DFT results

[r2SCAN] cubic SrF2: bulk modulus B = 74 GPa [expt.: bulk modulus 70 GPa (cubic, polycrystal, 293 K)]
[r2SCAN] Pd3In7 (space group Im-3m): bulk modulus B = 86 GPa